crystal  symmetry  case  functional  remark  result
clean cobalt (0001) surface  -  ordered monolayer of the amine C12H27N (R-NH2 → RNH2*, R = dodecyl), 3.81 molecules per nm², 1 per cell  BEEF-vdW on rev-vdW-DF2 geometries  not checked against measurements; uncertain by about 0.2 μB  adsorption-induced change in the spin magnetic moment of the ferromagnetic slab -0.2 μB per molecule
step in which adsorbed Ru(CH2CHCH2)2 and adsorbed O react to give adsorbed Ru(CH2CHCH2)(CH2CCH2) and adsorbed OH on Ru(0001)  -  -  rev-vdW-DF2  this method puts whole depositions too far uphill  surface reaction energy ΔE, each adsorbate in its own cell 0.32 eV
diamond cubic Si  Fd-3m  interstitial Si, charge +1, spin 1/2, about C3v symmetry, nucleus: Si with 6 Si at 2.41 to 2.53 Å, part of the defect and with the most spin  r2SCAN on HSE06 geometries  this charge is never the stable one; the isotropic part lacks core polarization  isotropic ²⁹Si hyperfine parameter A_iso -86.4 MHz; A_dip(²⁹Si) (A∥ = A_iso + 2A_dip) -28.5 MHz
amorphous In-Ga-Zn oxide (In:Ga:Zn = 1:1:2)  -  Zn atom (neighbours O at 1.84, 1.92 and 1.95 Å; nearest metal In at 2.89 Å; 2.16 Å from the defect) at an O vacancy (charge +1; the missing O was bonded to 1 In, 1 Ga and 2 Zn; nearest metals Ga at 1.7 Å, Zn at 2.2 Å, In at 2.4 Å, Zn at 2.9 Å and Ga at 3.2 Å)  DFT-r2SCAN  not checked against measurements; a learned potential made the glass; the isotropic part lacks core polarization; this form is never the stable one in HSE06  isotropic ⁶⁷Zn hyperfine coupling constant 25.7 MHz; smallest-magnitude principal component of the zinc-67 hyperfine interaction 19.8 MHz; principal ⁶⁷Zn hyperfine coupling constant of intermediate magnitude 21.8 MHz; largest-magnitude ⁶⁷Zn A-tensor principal component 35.6 MHz
zinc-blende AlP  F-43m  Co on Al's site  DFT-HSE06  this method missed its lab check on levels  luminescence band width at 300 K for capture of an electron by the defect with charge 0 0.25 eV
aqueous cleavage of the Si-N bond of Si(NH2)2F-NHSiH3 (a cluster model of silicon nitride) by HO2⁻ (keeping its O-O bond)  -  3 further explicit waters, etchant at 1 mol/L, associative path  ωB97M-V/SMD//B3LYP-D4  this method missed its lab check; in ωB97M-V/SMD it lies below a neighboring minimum, so is no barrier from that side  G(TS2) − G(separated reactants) for H transfer at 25 °C 26.5 kJ mol⁻¹
bare W(110)  -  reaction HfCp2Cl2 → HfC10H8Cl* + H* + H* + Cl* (in which further bonds part too; HfCp2Cl2 = dichlorobis(cyclopentadienyl)hafnium), 1.13 nm² cell  optB88-vdW//r2SCAN+rVV10  r2SCAN+rVV10 missed its lab check on barriers; other bonds change too; the saddle covers only part of the step; the saddle may be that of another motion  ETS − E(separated reactants) -1.54 eV; largest step barrier relative to a minimum on the path 2.25 eV
the aqueous cleavage of the Si-O bond of Si(OSiH3)F2-OSiH3 (a cluster model of SiO2) by F⁻  -  3 further explicit waters, etchant at 1 mol/L, associative path  ωB97M-V/C-PCM//B3LYP-D4  this method missed its lab check  overall free-energy barrier ΔG‡ (25 °C, largest climb from the reactants or any earlier minimum) 61.2 kJ mol⁻¹; log10(k_Eyring/s⁻¹) per bond at 25 °C with 1 mol/L etchant 2.1
CH2CHCH adsorbed on Si-terminated tetragonal MoSi2(112)  -  -  optB88-vdW//rev-vdW-DF2  the same calculation in rev-vdW-DF2 missed its lab check  ΔEf [CH4(g)/H2(g) reference] 2.33 eV
monoclinic gallia  -  C_i, charge 0, on the O site with 3 Ga at 1.84 to 1.94 Å  DFT-r2SCAN  -  avg. Bader charge (2 O sites, 3.0 Å from defect center) -1.30 e; Bader charge of one O atom 3.1 Å from the defect center -1.30 e; Bader charge of one Ga atom 3.1 Å from the defect center 1.91 e; Bader charge of one O atom 3.2 Å from the defect center -1.30 e; Bader charge of one Ga atom 3.2 Å from the defect center 1.90 e; Bader charge of one O atom 3.6 Å from the defect center -1.29 e
wurtzite AlN doped with Hf (12.5% of cation sites), charge-compensated by cation vacancies (4.17% of cation sites)  -  stress-free, one quasi-random Al40Hf6N48 cell  r2SCAN+rVV10  -  static k value perpendicular to the c-axis at fixed strain 8.51; εzz (static, z ∥ c) at constant strain 12.90
interstitial H in amorphous In2O3  -  180-atom sample no. 1, Fermi level at the conduction band minimum, against ½H2  DD-PBE0  a learned potential made the glass; not checked against measurements  minimum formation energy among the sites for charge +1 -1.34 eV; energy of formation at the most favourable site (charge -1, only the hydride included at -1) 1.08 eV